DFT results

hexagonal germanium oxide, vacancy-vacancy pair (VO–VO), charge +1, spin 1/2, about C1 symmetry, nucleus: Ge with 2 O at 1.78 Å and 1 Ge at 2.56 Å, with the most spin | PBEsol on HSE06 geometries (remark: this charge is never the stable one) | ⁷³Ge NQCC (eQV_zz/h) 31.9 MHz | atomic spin population (Voronoi partitioning) 0.460 electrons